Within RPBE on rescaled PBEsol geometries, a freestanding (0001) thin film (t = 0.79 nm) of Co (#194) (4 atomic planes, ordered array of 9.6 Cl adatoms per nm² on the upper surface) (remark: a lower magnetic state may have been missed) is found to have a Fermi-level DOS normalized per conductor atom of 0.982 states/(eV atom).
Within RPBE on r²SCAN geometries, Pd_W substitutional defect in amorphous W$_2$C (unweighted average over sites) (remark: not checked against measurements; a learned potential made the glass) is found to have an E$_f$ of the substitutional defect relative to bulk Pd and bulk W of 0.43 eV.
A Ga atom (bonded to 5 O at 1.85 to 2.07 Å) in amorphous In-Ga oxide (In:Ga = 1:1) (defect-free, quenched sample 8) was studied in r2SCAN (remark: such values missed their lab check; a learned potential made the glass), where its ⁷¹Ga quadrupolar coupling constant C_Q equals -13.0 MHz and its asymmetry η$_Q$ of the quadrupole coupling tensor equals 0.53.
Within DD-PBE0 on HSE06 geometries, Ir$_{Hf}$ in monoclinic HfO$_2$ (charge -2, spin 1/2, about C1 symmetry, nucleus: Ir with 4 O at 1.93 to 2.08 Å and 1 Hf at 2.85 Å, part of the defect and with the most spin) (remark: transition-metal guests' couplings missed their lab check; this charge is never the stable one; much of the isotropic part may be the PAW potential's error; the PAW potential made test molecules' isotropic parts too large; the orbital term is left out, and may be large; the isotropic part lacks core polarization) is found to have an isotropic ¹⁹³Ir hyperfine coupling a of -45.6 MHz.
Within ωB97M-V//ωB97X-D3(BJ), the reaction of W(NH$_2$)$_2$F$_4$ with NH$_3$ to form W(NH$_2$)$_3$F$_3$ and HF in the gas phase is found to have an Eckart transmission coefficient for the highest-energy transition state at 100 °C of 1, an Eckart transmission coefficient for the highest-energy transition state at 200 °C of 1, an Eckart transmission coefficient for the highest-energy transition state at 300 °C of 1 and an Eckart transmission coefficient for the highest-energy transition state at 400 °C of 1.
a single Ir atom adsorbed at an A-type, square-microfaceted step of Pt(111) was studied in r²SCAN+rVV10 (remark: this method missed its lab check on barriers; functionals disagree on its spin; the slab's magnetism may be an artefact), where its hopping activation energy on the upper side of the step, on the terrace equals 0.282 eV, its hopping activation energy along the base of the step equals 1.043 eV, its activation energy for hopping down over the step edge, starting at the upper edge equals 0.512 eV, its Schwoebel barrier for hopping over the step edge (descent saddle less terrace saddle) equals -0.112 eV, its interlayer diffusion barrier by the exchange (push-out) mechanism, from the upper step edge equals 0.136 eV and its Ehrlich–Schwöbel barrier via atomic exchange (saddle-point energy at the step minus that on the terrace) equals -0.488 eV.
Within PBEsol, the band of the C-H stretch of CH bonded to two C and Ru (5 modes per cell) at the reacting site before the step O-Ru(C5H5)* + HCOOH → O-Ru(O2CH)* + CpH (earlier: RuCp2 binds at O-H and loses Cp as CpH) on hydroxylated α-cristobalite SiO$_2$(101) (single silanols, 4.9 OH/nm²) (1.6 nm² surface cell) (remark: such values missed their lab check in r2SCAN+rVV10) is found to have an intensity-weighted mean harmonic frequency of 3128 cm⁻¹.
Within PBEsol, wurtzite Al0.67Sc0.33N with Mg on 2.08% of the cation sites and Si on 2.08% of the cation sites (stress-free, one quasi-random Al30Sc16SiMgN48 cell) (remark: the same calculation in HSE06 missed its lab check) is found to have a calculated band-gap energy (counting any defect levels) of 3.3 eV.
Within HSE06, the (Hf$_{La}$–Hf$_{La}$) defect complex in hexagonal La$_2$O$_3$ (#164) (lowest-energy structure taken separately for each charge) (remark: depends on the cell's size; energies and stresses disagree on it; its two charges lie on unlike sites or axes; not checked against measurements) is found to have a pressure coefficient of ε(0/-2) − E$_V$ of 20 meV/GPa and a rate of change with pressure of E$_C$ − E$_T$ for the (0/-2) level of -15 meV/GPa.
Within ωB97M-V/SMD//B3LYP-D4, Si–N bond cleavage by aqueous OH⁻ in the silicon nitride cluster model SiF$_3$-N(SiH$_3$)$_2$ (A-type (associative) path, +1 explicit H2O, 1 M etchant) (remark: this method missed its lab check; no saddle was found, so a constrained structure stands in for it; with so few waters the separated reactants lie too high, so the etchant seems too reactive) is found to have an electronic energy of TS1 (Si–O bond formation and H transfer) relative to the separated reactants of -17.9 kJ mol⁻¹.
B$_{i}$ in β-Si$_3$N$_4$ (optimal growth conditions for doping, B at -0.51 eV on a chemical-potential scale where the pure element is 0) was studied in r²SCAN with HSE06 band edges (remark: a lower state may be missing; an unsure finite-size correction; not checked against measurements), where its E$_f$(q = -4, E$_F$ = E$_{VBM}$) equals 23.86 eV and its E$_f$(q = -5, E$_F$ = E$_{VBM}$) equals 29.74 eV.
Within HSE06, a Zn atom (bonded to 4 O at 1.96 to 2.02 Å; 2.5 Å from the defect's centre; 3.9 Å into the amorphous InGaZnO4 from the interface) at an O vacancy with added H (charge +3; 1.6 Å into the amorphous InGaZnO4 from the interface) in a stack of amorphous InGaZnO$_4$ with an amorphous Al$_2$O$_3$ overlayer (remark: one small model of the interface; includes a wider rearrangement of the stack; an unsure alignment; atoms move off their sites; the passivant doesn't stay bonded at the defect) is found to have a Zn IAO charge (ground state) of 1.52 e.
the reaction 2 Ni(acac)2(g) + 7 Al(CH3)3(g) → Ni2Al3(s) + 4 Al(acac)(CH3)2(g) + 13/4 C2H4(g) + 13/2 CH4(g) (acac: acetylacetonate) was studied in rev-vdW-DF2 (remark: this method missed its lab check, putting depositions too far uphill), where its electronic energy change of the reaction, ΔE equals -13.14 eV, its Δ$_r$G at 200 °C, p$_i$ = 1 bar for every gas equals -14.45 eV, its Δ$_r$G at 300 °C, p$_i$ = 1 bar for every gas equals -14.75 eV and its Δ$_r$G at 400 °C, p$_i$ = 1 bar for every gas equals -15.03 eV.
Hf(CH3) adsorbed on Si-terminated HfSi(210) (axes b < c < a) was studied in r²SCAN+rVV10//rev-vdW-DF2 (remark: the same calculation in rev-vdW-DF2 missed its lab check), where its formation energy with Hf(s), CH$_4$(g) and H$_2$(g) as reference states equals 0.99 eV.
Hf on Al's site next to interstitial H in α-Al2O3 (R-3c) (charge +1, spin 1/2, about C1 symmetry, nucleus: O with 3 Al at 1.86 to 1.99 Å, 1 Hf at 2.00 Å and 1 H at 2.10 Å, 2.1 Å from the atom with the most spin, mean of 2 alike) was studied in r²SCAN on HSE06 geometries (remark: this charge is never the stable one; the sign means little, as η is near 1), where its quadrupolar coupling constant χ of oxygen-17 equals 2.26 MHz.
Within optB88-vdW//rev-vdW-DF2, the reaction Ir(acac)3(g) + 9 H2O(g) → Ir(s) + 15 CO(g) + 39/2 H2(g) (acac: acetylacetonate) (remark: this method missed its lab check, putting depositions too far uphill) is found to have an electronic energy change of the reaction, ΔE of 22.80 eV, a Δ$_r$G at 200 °C, p$_i$ = 1 bar for every gas of 2.11 eV, a Δ$_r$G at 300 °C, p$_i$ = 1 bar for every gas of -1.23 eV and a Δ$_r$G at 400 °C, p$_i$ = 1 bar for every gas of -4.61 eV.
Ru substituting for Si at the coincidence interface of Si-terminated CoSi2(111) with β-Si3N4(0001) (substituting for Si 0.7 Å from the interface plane, one solute atom per 0.49 nm², matched at 4:1 surface cells, rotated by 0°, Si3N4 strained by -1.2% and -1.2%) was studied in r2SCAN (remark: not checked against measurements; an idealized interface, with no sites tried inside the Si3N4; depends on the coverage, as the cell is narrow), where its segregation energy E$_{seg}$ (zero: solute substituting in bulk CoSi$_2$, negative: bound) equals 0.68 eV.
Within RPBE//r²SCAN+rVV10, the ligand transfer F* + SiHCl(CH3)2 → Cl* + SiHF(CH3)2, which hands Cl to the added Zn atom (originally bonded to 5 F) on ZnF$_2$ (110) with one ZnF$_2$ unit added (1.65 nm² supercell) (remark: not checked against measurements; the product has a lower form) is found to have an energy change of reaction, separated reactants to products after desorption of -0.92 eV and an energy to desorb the gaseous product of -0.19 eV.
cleavage of Al(CH$_3$)Br* into Al(CH$_3$)* + Br* on a D0₂₃ ZrAl$_3$(110) slab terminated by Al was studied in RPBE//rev-vdW-DF2, where its intrinsic activation energy of the surface step, from the adsorbed reactant equals 0.06 eV.
Mg at the Σ13 (31-40)[0001] symmetric tilt grain boundary in hcp Ru (areal solute density 1/0.83 nm⁻²) was studied in PBEsol (remark: the same calculation in r2SCAN missed its lab check), where its impurity segregation energy from substitutional solution in bulk ruthenium, energetically most favourable site (negative if bound) equals -1.33 eV.
Within r²SCAN with HSE06 band edges + a polaron self-interaction correction, Sr$_{Ga}$ in GaAl$_7$N$_8$ (#8) (alloy with ordered site occupancies) (remark: the host's gap may be too narrow; this method missed its lab check) is found to have a (0/1-) acceptor level above the valence band of 1.73 eV and a (0/1-) acceptor level below the conduction band of 3.50 eV.
Within r²SCAN+rVV10 on rev-vdW-DF2 geometries, an ordered monolayer of the phosphonic acid C8H19O3P (R-PO(OH)2 → RPO3H* + ½ H2, R = octyl) on bare Cu(110) surface (remark: this kind of calculation missed its lab check) is found to have an energetically most favorable coverage on a per-molecule basis (out of 3.19, 3.72 and 4.46) of 4.46 molecules/nm².
Within r2SCAN, N on O's site next to Nb on Zr's site in monoclinic ZrO2 (P21/c) (in its lowest form at each charge) (remark: not checked against measurements) is found to have a P$_{min}$ (q = 0), lowest principal value of the elastic dipole tensor P$_{ij}$ (P > 0 for expansion) of -5.7 eV, a middle principal value of the elastic dipole tensor P$_{ij}$ at q = 0 (positive = expands the crystal) of -3.2 eV and a P$_1$ in the 0 charge state (elastic dipole principal values ordered P$_1$ ≥ P$_2$ ≥ P$_3$, positive for dilatation of the crystal) of -1.6 eV.
Within LAK on r²SCAN geometries, an O atom (bonded to 4 Zn; 3.17 Å from the defect) at an O vacancy with one H 2.1 Å away (charge -1; as H on metal; the missing O was bonded to 1 Ga and 2 Zn; the metals nearest to the vacant site are Ga at 1.5 Å, Zn at 1.6 Å, Zn at 1.9 Å, Ga at 3.3 Å and Zn at 3.4 Å) in amorphous In-Ga-Zn oxide (In:Ga:Zn = 1:1:4) (remark: such values missed their lab check; a learned potential made the glass; it may ionize in a larger cell; metals trap two of the electrons, and in HSE06 such forms are almost never as stable as charge +1) is found to have a ¹⁷O QCC (C_Q) of 1.33 MHz.